DFT results

yttrium- and vanadium-doped TiO2 anatase (1 Y and 1 V in place of titanium in 16 formula units), most stable of the configurations tested, unstressed, P1 space group
functional: r²SCAN+rVV10
remark: not checked against measurements
effective coordination number of V: 4.5
largest displacement of V from its ideal site: 0.34 Å
mean bond length of Y: 2.189 Å
shortest bond of Y: 2.118 Å
effective coordination number of Y: 5.8
largest displacement of Y from its ideal site: 0.08 Å